Computed values

At the rev-vdW-DF2 level, the reaction TaI5(g) + 9/2 SiH3N(CH3)2(g) → TaSi2(s) + 9/2 CH3NCH2(g) + 5/2 SiI2(g) + 9 H2(g) (remark: this method missed its lab check, putting depositions too far uphill) shows an electronic reaction energy of 8.04 eV, a reaction free energy with each gas at 1 bar (200 °C) of 0.39 eV, a reaction free energy with each gas at 1 bar (300 °C) of -0.96 eV and a reaction free energy with each gas at 1 bar (400 °C) of -2.33 eV.
At the r2SCAN meta-GGA level, an In atom (with a share of the trapped electrons; neighbours O at 2.04, 2.18 and 2.19 Å; nearest metal Zn at 2.56 Å; 1.87 Å from the defect) at an O vacancy (charge 0; the missing O was bonded to 2 In and 2 Zn; nearest metals Zn at 1.8 Å, In at 1.9 Å, Zn at 2.2 Å, In at 2.5 Å and In at 2.9 Å) in amorphous multicomponent oxide with In, Ga and Zn cations in a mole ratio of 2:1:2 (remark: a learned potential made the glass; it may ionize in a larger cell) shows a gain of s electrons in the atom's sphere (relative to the same atom without the defect) of 0.11.
At the ωB97M-V//r2SCAN+rVV10 level, dimethylbis(methylcyclopentadienyl)hafnium adsorbed on a full inhibitor layer of (dimethylamino)trimethylsilane (bound by SiMe3(NMe2) + H* → SiC3H9* + C2H7N; 2.8 per nm²), less one molecule per cell, on amorphous SiO₂ surface with an OH density of 4.1 nm⁻² (in-plane cell area 1.45 nm²) (remark: not checked against measurements; one patch of a glass that a learned potential made; the slab has a lower form) shows a molecular adsorption energy (negative if bound) of -0.94 eV.
According to r2SCAN (VASP), fcc Cu (remark: not checked against measurements) has a ballistic conductance per area (across the (001) plane) of 1.11 ×10¹⁵ S/m², a ballistic conductance per area (across the (110) plane) of 1.17 ×10¹⁵ S/m², a ballistic conductance per area (across the (111) plane) of 1.12 ×10¹⁵ S/m² and a ballistic conductance per area (mean over all planes) of 1.14 ×10¹⁵ S/m².
At the B2GP-PLYP-D3(BJ)//ωB97X-D3(BJ) level, the GeCl(C₂H₄)⁻ + Cl dissociation channel of electron attachment to an isolated GeCl₂(C₂H₄) molecule (remark: not checked against measurements) shows a thermochemical threshold energy at 0 K of 1.73 eV.
At the r2SCAN+rVV10//rev-vdW-DF2 level, the reaction Cu(P(CH3)3)(Cp)* + H* → Cu(P(CH3)3)* + CpH* on Al-terminated θ-CuAl2(001) (remark: this method puts whole depositions too far uphill) shows a reaction energy (each species adsorbed separately) of -1.59 eV.
At the ωB97M-V/C-PCM//B3LYP-D4 level, the reaction of the F⁻ anion with Ge(OH)₃–OGeH₃ (model compound for GeO₂) that cleaves the Ge–O linkage in water (3 additional explicit H₂O, etchant at 1 mol L⁻¹, associative reaction path) (remark: this method missed its lab check) shows a Gibbs energy barrier at 25 °C (largest rise from the reactants or any minimum reached first) of 62.2 kJ/mol and a log10 of the Eyring rate per bond in s⁻¹ (25 °C, 1 mol/L of etchant) of 1.9.
At the ωB97X-D3(BJ) level, the gas-phase reaction CH3CH2SH + cyclo[CH2SiH2CH2SiH2] → CH3CH2SSiH2CH2SiH2CH3 (second reactant: a molecular model of a carbosilane ring of two Si; surface modeled: a low-k organosilicate) shows a Hirshfeld charge on the Si at the reaction site in the product of 0.29 e.
At the r2SCAN meta-GGA level, W on Nb's site at the top of the slip by 1/2[1-11] on (110) in Nb (Im3̄m, #229) shows a Bader charge of W (on the site nearest the fault plane) of -1.01 e, a distance from W to its nearest atom (on the site nearest the fault plane) of 2.755 Å, a Bader charge of W (far from the fault) of -1.02 e, a distance from W to its nearest atom (far from the fault) of 2.819 Å and a relaxation volume (far from the fault) of -2.6 Å³.
According to HSE06 hybrid DFT, interstitial Ar in ZrO2 (Pca21) (remark: the carriers may be the host's own; a lower state may be missing; a charge may not be stable; a further charge may be stable; this method missed its lab check) has a highest stable charge of 4 e.
According to HSE06 hybrid DFT, an O vacancy (charge +1; the missing O was bonded to 2 In and 1 Ga; nearest metals Ga at 2.0 Å, In at 2.3 Å, In at 2.6 Å, Zn at 2.8 Å and In at 3.1 Å) in amorphous InGaZnO4 (cooled at 270 K/ps) (remark: not checked against measurements; a learned potential made the glass) has an energy relative to the mean of the two neighbouring charge states (positive if this form is never stable) of 0.23 eV.
At the HSE06 hybrid DFT level, oxygen vacancy near the a-HfO₂/a-InGa₃Zn₂O₈ interface (site in the amorphous HfO₂ film, 5.5 Å off interface 2, CN = 4 (Hf), electron chemical potential at the a-InGa₃Zn₂O₈ VBM, with respect to O₂ molecules) (remark: one site in one model; a nearby site is lower; a lower state of another sort isn't counted; a lower structure may be missing; not checked against measurements) shows a formation energy (charge +2) of -0.65 eV.
At the DD-PBE0 on HSE06 geometries level, the Hᵢ–Hᵢ center in hexagonal La₂O₃ (P3̄m1, #164) (charge -1, spin 1/2, about C2 symmetry, nucleus: La with 7 O at 2.35 to 2.74 Å, 4.8 Å from the atom with the most spin, mean of 2 alike) (remark: this charge is never the stable one) shows a net spin on the atom (in its Voronoi cell) of 0.004 electrons.
According to r2SCAN + Landauer transport, F at the Σ5 (001) twist grain boundary in fcc Rh (substituting for Rh, 1.38 solute atoms per nm²) (remark: this method missed its lab check on pure metals' clean boundaries; may not be converged) has a specific resistance added to the clean boundary's of 0.036 fΩ m², a specific resistance of 0.434 fΩ m², a mean electron reflection probability of 50.8 % and a Landauer conductance per area of 1.171 ×10¹⁵ S/m².
According to HSE06 hybrid DFT, N on O's site in amorphous In-Zn oxide (In:Zn = 1:2) (at an O site originally bonded to Zn at 1.92 Å, Zn at 1.99 Å, Zn at 2.08 Å, In at 2.10 Å) (remark: a learned potential made the glass; not checked against measurements, and a related check on crystals missed; a single hole may be bound too weakly; one site in one model) has an effective correlation energy U of -1.13 eV.
At the r2SCAN meta-GGA level, Re substituting for Mo at the Σ3 (111)[1-10] symmetric tilt grain boundary in bcc Mo (one Re atom per 0.17 nm² of boundary, pulled along its normal at 0 K with the lateral lattice held, 30-site bicrystal 4.5 Å across at its narrowest with boundaries 14 Å apart) (remark: not checked against measurements; too small to tell from the scatter between runs) shows a change in the ideal tensile strength from the clean boundary's of -0.9 %.
According to CCSD(T)//ωB97X-D3(BJ), gaseous SeHCl (name: chlorohydridoselenium) has an adiabatic electron affinity of 1.64 eV.
At the HSE06 (partly with r2SCAN force constants) + T-matrix and Boltzmann transport level, the B_Ga defect in alpha-Ga₂O₃ (charge state 0, optimized geometry with off-center B, 1E20 defects/cc, directional average) (remark: the same calculation in r2SCAN missed its lab check; the change in the bonds probably reaches beyond the atoms calculated) shows a reduction of the lattice thermal conductivity at 300 K of 16 % and an added thermal resistivity at 300 K of 13 m K/kW.
According to B2GP-PLYP-D3(BJ)//ωB97X-D3(BJ), the gas-phase dissociation n-C5H12 → CH3CH2CH2CH2CH2 + H (parent molecule: pentane) (remark: not checked against measurements) has a bond dissociation energy at 0 K of 4.22 eV.
According to RPBE//rev-vdW-DF2, Si₃H₈(ad) + F(ad) → SiH₃SiH₂SiH₂(ad) + HF(ad) on TiSi₂(021) (C49 phase, Si termination, a < c < b) (remark: not checked against measurements; an adsorbate has partly split) has a reaction energy (each species adsorbed separately) of 0.50 eV.
According to scalar-relativistic r2SCAN, the Si + Sn system (two neutral atoms in free space) (lowest-lying state found, rV(r)/(Z_1Z_2) in atomic units) (remark: not checked against measurements) has a screening function (1.3 Å apart) of 0.00397, a screening function (1.4 Å apart) of 0.00280, a screening function (1.5 Å apart) of 0.00191, a screening function (1.6 Å apart) of 0.00122, a screening function (1.8 Å apart) of 0.000317 and a screening function (2 Å apart) of -0.000216.
At the B2GP-PLYP-D3(BJ)//ωB97X-D3(BJ) level, dissociative electron attachment to gas-phase MoI₄ yielding I⁻ and MoI₃ (remark: not checked against measurements) shows a thermochemical threshold energy at 0 K of -0.26 eV.
According to DFT (PBEsol), the Fe_Al defect in L12 Al₃Sc (Pm3̄m, #221) (remark: not checked against measurements) has a relaxation volume of -5.0 Å³, a local moment on the solute of 1.8 μB, a change in the total moment from the defect of 1.6 μB, a slope of the formation energy with tensile biaxial strain in the (001) plane (minimum over orientations) of 43 meV/%, a slope of the formation energy with tensile biaxial strain in the (001) plane (maximum over orientations) of 48 meV/% and a slope of the formation energy with tensile strain under uniaxial stress along [100] (minimum over orientations) of 15 meV/%.
According to HSE06 + transition-state theory with a kT/h prefactor, non-defect Ga-O bond near the interface of a-InGaZn₄O₇ covered by a-HfO₂ (2.1 Å into the amorphous InGaZn4O7 from interface 1, total charge 0, reaction: Ga-O + H2 → Ga-H + H-O) (remark: one path at one site in one model; the products have a lower arrangement; not checked against measurements) has a log10 of the zero-point-corrected reverse rate per second (at 125 °C) of 8.8 and a log10 of the zero-point-corrected reverse rate per second (at 400 °C) of 10.7.
According to transition-state theory on r2SCAN+rVV10, (ethylcyclopentadienyl)(pyrrolyl)ruthenium adsorbed on a full inhibitor layer of aniline (bound by aniline → C6H6N* + ½ H2; 1.9 per nm²), less one molecule per cell, on bare Ru(0001) (1.57 nm² cell) (remark: not checked against measurements; with estimated vibrations) has a Arrhenius activation energy of molecular desorption (250 °C) of 3.67 eV, a log10 of the prefactor of molecular desorption in s⁻¹ (250 °C) of 18.1, a log10 of the rate constant of molecular desorption in s⁻¹ (150 °C) of -25.7, a log10 of the rate constant of molecular desorption in s⁻¹ (250 °C) of -17.3 and a log10 of the rate constant of molecular desorption in s⁻¹ (350 °C) of -11.6.
According to PBE0-D3(BJ), gaseous [Sc(SiMe3)3]2 has a dipole moment of 0.07 D, a HOMO energy of -5.26 eV, a calculated HOMO-LUMO gap of 3.53 eV, a zero-point energy of 1755.1 kJ/mol, a standard entropy at 298 K of 1142 J/(mol K) and a harmonic wavenumber of the strongest infrared band of 852 cm-1.
At the LAK on r2SCAN geometries level, an O atom (bonded to 1 In and 2 Ga; 3.64 Å from the defect) at interstitial H (charge +1; as a hydroxyl; nearest metals In at 2.6 Å, Zn at 2.7 Å, In at 2.7 Å, Ga at 2.7 Å and In at 2.8 Å) in amorphous multicomponent oxide with In, Ga and Zn cations in a mole ratio of 3:1:1 (remark: such values missed their lab check; a learned potential made the glass) shows a quadrupole coupling C_Q of ¹⁷O of 5.62 MHz.
According to r2SCAN+rVV10, the reaction Si-O + H2 → Si-H + H-O of one molecule with one Si-O bond in amorphous HfSiO4 (at one 1.61 Å bond picked as typical, with the attacked Si bonded to 4 O, and the leaving O to 2 Si at an angle of 136° to the bond, at the transition state) (remark: a learned potential made the glass; the highest of 2 saddles; the attacked bond doesn't fully break; a higher saddle may lie on the way) has an imaginary wavenumber with the rest of the glass held still of 833 cm-1, a distance from the attacked Si to the leaving O of 1.83 Å, a distance from the attacked Si to the molecule's attacking H of 1.66 Å, a distance from the molecule's attacking H to the transferred H of 1.23 Å and a distance from the leaving O to the transferred H of 1.09 Å.
According to r2SCAN+rVV10, anatase-phase TiO₂ in which 1 Y and 1 V replace Ti atoms in a cell of 8 formula units (configuration: lowest energy found, stress: zero, space group: Cm, axes: ideal anatase with a ≤ b) (remark: not checked against measurements; functionals give different space groups; includes local shifts around the defects) has a mean polar displacement of Ti along a of 0.008 Å, a mean polar displacement of Ti along b of 0.000 Å and a mean polar displacement of Ti along c of 0.014 Å.
At the LAK on r2SCAN geometries level, an O atom (bonded to 3 In and 1 Zn; 3.41 Å from the defect) at an O vacancy holding two H (charge 0; as two H on metals; the missing O was bonded to 4 In; nearest metals In at 2.1 Å, In at 2.2 Å, In at 2.6 Å, In at 2.6 Å and In at 3.3 Å) in amorphous In-Ga-Zn oxide (In:Ga:Zn = 4:2:3) (remark: such values missed their lab check; a learned potential made the glass; the sign means little, as η is near 1) shows a quadrupole coupling C_Q of ¹⁷O of 2.18 MHz.
At the HSE06 hybrid DFT level, the Σ5 (310)[001] symmetric tilt grain boundary in diamond-cubic Si (remark: from thin grains and few k-points, so it can be tenths of an eV off) shows a calculated band gap of 1.50 eV, a highest occupied level relative to the bulk valence band maximum of -0.22 eV and a lowest empty level relative to the bulk conduction band minimum of 0.14 eV.
According to B2GP-PLYP-D3(BJ)//ωB97X-D3(BJ), the gas-phase dissociative electron attachment e⁻ + BHMe2 → BMe2 + H⁻ (remark: not checked against measurements) has a thermochemical threshold energy at 0 K of 3.83 eV.